First-principles data

sapphire (aluminum(III) oxide), W in an interstitial position, charge +2, spin 1, about S6 symmetry, nucleus: W with 6 O at 2.08 Å and 2 Al at 2.31 Å, part of the defect and with the most spin / PBEsol on HSE06 geometries / site spin magnetisation (Voronoi-cell integration): 1.359 electrons
hafnium zirconate (HfZrO4) [Pc, #7], W dopant on a Hf site complexed with a Si dopant on a Hf site, polar orthorhombic phase, Hf and Zr in alternate (001) planes, charge +1, spin 1/2, about C1 symmetry, nucleus: Hf with 7 O at 2.02 to 2.29 Å, 3.75 Å from the atom with the most spin / DD-PBE0 on HSE06 geometries / site spin magnetisation (Voronoi-cell integration): 0.004 electrons
cubic yttrium sesquioxide [Ia-3, #206], Y vacancy complexed with an O vacancy, charge 0, spin 1/2, on the Y site with 6 O at a mean 2.28 Å, about C1 symmetry, nucleus: O with 3 Y at 2.12 to 2.22 Å, 3.28 Å from the atom with the most spin / r²SCAN on HSE06 geometries (remark: this charge is never the stable one) / site spin magnetisation (Voronoi-cell integration): 0.040 electrons
rutile (titanium(IV) oxide), Co dopant on a Ti site, charge -1, spin 2, about D2h symmetry, nucleus: Ti with 6 O at 1.94 to 1.99 Å, 3.55 Å from the atom with the most spin, mean of 4 alike / DD-PBE0 on HSE06 geometries (remark: the ground state is unsure) / site spin magnetisation (Voronoi-cell integration): 0.011 electrons